Simulation summary

| Crystal | Space group | Functional | Mean Bader atomic volume of niobium [Å3] | Mean Bader atomic volume of nickel [Å3] | Mean Bader atomic volume of aluminum [Å3] |
|---|---|---|---|---|---|
| Nb$_6$NiAl$_2$ | P$\bar{6}$2m, No. 189 | r²SCAN | 17.5 | 16.0 | 15.7 |